Relaxed structures from a DFT study of these cases:
- an O vacancy with added H near the interface of Al2O3 on Ge(001)
- an O vacancy near the interface of Al2O3 on Ge(001)

They can include metastable forms and reference structures, such as a clean host or a free molecule. Learned potentials proposed many of the starting structures, and made any amorphous part.

A periodic cell (Al52Ge96H4O90), relaxed in r2SCAN:
242
Lattice="11.3521 0 0 0 11.3521 0 0.9681 0.4424 29.8057" pbc="T T T"
O 8.524 8.752 0.065
Ge 4.974 10.616 0.353
Ge 2.035 1.956 0.5
Ge 4.383 4.234 0.482
Ge 7.474 1.434 0.655
Ge 10.542 4.917 0.661
Ge 1.042 6.554 0.782
Ge 7.438 7.472 0.817
Ge 9.87 9.72 0.86
Ge 0.229 3.06 1.839
Ge 3.322 0.344 1.873
Ge 5.956 2.949 1.896
Ge 3.03 5.749 1.935
Ge 5.766 8.83 1.901
Ge 8.81 5.879 2.072
Ge 0.206 8.481 2.064
Ge 8.731 0.072 2.164
Ge 1.694 10.168 3.182
Ge 10.211 1.608 3.33
Ge 7.278 4.458 3.334
Ge 4.399 7.306 3.276
Ge 1.671 4.331 3.417
Ge 4.58 1.639 3.474
Ge 7.25 10.035 3.489
Ge 10.123 7.264 3.599
Ge 0.281 0.195 4.72
Ge 8.724 3.024 4.739
Ge 5.854 5.911 4.728
Ge 3.012 8.733 4.715
Ge 0.238 5.78 4.844
Ge 5.907 0.17 4.877
Ge 3.073 2.985 4.862
Ge 8.686 8.695 4.927
Ge 1.624 1.577 6.24
Ge 7.322 1.631 6.223
Ge 10.113 4.416 6.219
Ge 4.454 4.495 6.19
Ge 1.612 7.308 6.184
Ge 4.417 10.115 6.204
Ge 10.152 10.187 6.188
Ge 7.241 7.268 6.256
Ge 3.018 0.166 7.649
Ge 8.726 0.227 7.643
Ge 11.52 3.011 7.633
Ge 5.856 3.062 7.604
Ge 3.027 5.896 7.615
Ge 8.689 5.853 7.626
Ge 5.82 8.715 7.639
Ge 11.532 8.736 7.595
Ge 4.415 1.637 9.025
Ge 1.584 4.467 9.024
Ge 7.253 4.468 9.032
Ge 10.101 7.325 9.006
Ge 7.247 10.164 9.03
Ge 10.098 1.643 9.081
Ge 4.403 7.315 9.052
Ge 1.579 10.129 9.052
Ge 5.838 5.908 10.442
Ge 11.526 5.926 10.431
Ge 8.66 8.732 10.432
Ge 5.813 0.237 10.463
Ge 11.536 0.233 10.461
Ge 2.977 3.04 10.469
Ge 8.626 3.062 10.464
Ge 2.959 8.694 10.472
Ge 4.392 4.519 11.823
Ge 10.078 4.509 11.79
Ge 4.369 10.124 11.84
Ge 10.085 10.181 11.807
Ge 1.554 1.62 11.947
Ge 7.178 1.694 11.896
Ge 1.567 7.305 11.941
Ge 7.236 7.32 11.87
Ge 8.678 0.273 13.202
Ge 5.715 3.148 13.327
Ge 11.404 3.121 13.277
Ge 8.684 5.897 13.266
Ge 5.759 8.726 13.289
Ge 11.446 8.786 13.283
Ge 3.034 5.89 13.359
Ge 2.974 11.48 13.352
Ge 7.161 10.294 14.544
Ge 4.294 1.663 14.717
Ge 9.862 1.808 14.686
Ge 1.558 4.463 14.727
Ge 7.303 4.483 14.733
Ge 10.005 7.42 14.683
Ge 4.319 7.424 14.821
Ge 1.338 10.223 14.838
Ge 6.112 0.627 15.915
Ge 2.279 2.41 15.944
Ge 11.504 6.028 15.972
Ge 6.205 6.343 16.047
Ge 8.475 8.877 15.969
Ge 11.6 0.861 16.158
Ge 7.714 2.5 16.301
O 7.246 7.704 16.675
Ge 1.95 8.909 16.87
H 10.719 5.232 17.027
O 1.115 7.171 17.133
O 3.626 8.771 17.339
O 9.147 9.69 17.335
H 5.751 11.599 17.338
O 6.412 3.234 17.481
O 2.584 2.503 17.648
O 11.157 0.914 17.831
O 8.703 2.211 17.79
O 6.07 6.02 17.829
O 1.173 9.818 18.105
O 6.312 9.496 18.494
Al 5.821 4.457 18.6
Al 6.668 7.676 18.622
Al 4.58 9.144 18.727
O 1.987 5.007 18.765
Al 1.032 6.482 18.833
Al 1.67 3.212 18.9
Al 7.306 2.337 19
Al 8.852 9.426 19.032
Al 10.159 1.703 19.089
O 6.148 1.122 19.238
O 11.281 3.141 19.33
O 8.273 7.731 19.337
O 10.731 6.045 19.411
O 5.089 7.693 19.608
Al 0.754 9.332 19.717
O 4.584 4.57 19.777
O 10.387 8.974 19.821
O 6.955 3.894 19.878
O 1.559 7.756 19.919
O 4.36 10.438 19.867
Al 6.236 10.927 19.942
O 8.056 10.632 20.014
O 8.64 1.992 20.17
O 2.555 3.017 20.394
Al 2.94 4.86 20.397
Al 9.851 7.322 20.397
Al 11.054 4.562 20.455
O 10.463 0.46 20.553
O 1.509 10.519 20.854
Al 5.783 4.28 21.246
O 1.217 5.08 21.18
Al 3.25 10.454 21.202
O 3.288 6.363 21.31
Al 4.713 7.432 21.344
Al 8.767 11.606 21.335
O 9.81 4.253 21.535
Al 8.544 3.131 21.587
O 5.861 6.019 21.612
O 11.174 7.31 21.749
Al 11.751 11.672 21.712
Al 1.558 6.766 21.759
O 8.805 7.003 21.837
O 6.31 11.261 21.846
Al 2.814 2.329 21.981
O 3.637 8.929 22.04
O 3.542 0.616 22.102
O 4.6 3.249 22.105
O 6.291 8.396 22.126
Al 7.161 6.889 22.34
O 1.051 1.8 22.378
O 7.218 3.982 22.423
O 8.798 1.598 22.526
O 8.608 10.265 22.669
Al 5.077 0.521 23.01
Al 10.093 7 23.081
Al 6.854 9.799 23.052
O 11.348 10.796 23.204
O 1.698 6.772 23.496
O 2.65 3.162 23.595
Al 3.957 9.007 23.794
Al 4.377 3.377 23.866
O 5.235 10.318 23.89
O 7.48 6.319 23.982
Al 9.827 10.151 23.997
Al 0.95 2.61 24.096
Al 7.186 4.458 24.146
Al 8.938 1.742 24.247
O 10.052 8.364 24.211
O 4.97 1.742 24.29
O 10.439 5.724 24.276
O 4.533 7.52 24.389
O 10.37 2.783 24.455
O 7.474 2.646 24.643
O 5.379 4.692 24.567
Al 0.864 5.888 24.649
Al 1.125 10.832 24.601
O 2.683 9.963 24.655
O 7.238 9.021 24.814
O 9.107 11.495 25.001
O 1.373 1.153 25.104
O 0.923 4.2 25.178
Al 10.02 4.324 25.391
Al 7.741 7.378 25.383
Al 4.986 6.268 25.451
O 11.298 9.971 25.615
O 8.232 4.621 25.709
Al 5.27 1.391 26.043
Al 10.798 8.161 25.953
O 12.118 6.913 26.113
Al 6.505 9.897 26.231
O 6.665 11.653 26.179
Al 7.391 3.151 26.382
O 9.127 7.542 26.443
Al 3.333 10.1 26.373
O 3.8 0.531 26.468
O 6.416 6.824 26.479
O 2.821 3.048 26.66
O 3.836 5.831 26.728
Al 8.472 11.608 26.744
Al 2.197 1.385 26.79
O 5.726 2.9 26.83
O 8.559 2.06 27.027
Al 0.972 3.79 26.959
O 2.842 8.457 26.962
O 4.967 9.544 26.958
O 10.513 3.98 27.059
O 1.771 10.901 27.247
Al 2.209 6.784 27.252
O 7.992 9.886 27.311
Al 11.34 10.486 27.442
O 12.014 2.12 27.529
Al 3.513 4.303 27.611
O 10.07 11.667 27.586
O 10.792 8.816 27.687
Al 10.215 2.208 27.793
O 1.831 5.041 27.876
Al 9.051 8.597 27.945
Al 6.44 6.78 28.279
Al 3.941 8.564 28.439
H 5.522 10.614 28.782
O 6.25 5.149 28.881
O 8.04 7.413 28.905
O 2.682 1.303 28.98
O 2.579 7.295 28.964
Al 2.194 10.981 29.011
H 10.924 5.113 29.088
O 5.301 7.744 29.093
O 11.827 10.753 29.32
O 3.97 3.743 29.369
O 9.691 2.56 29.469
O 3.361 9.865 29.479
O 7.302 0.775 29.639
